Calculated properties

Q: What does Ziman's formula (on r²SCAN's electron-phonon coupling, with PBEsol's spin-orbit correction) give for permingeatite (Cu₃SbSe₄)?
A: The relative increase in electron-phonon resistivity with temperature at room temperature in r²SCAN (spin-orbit correction included, if any) is 0.350 % per K.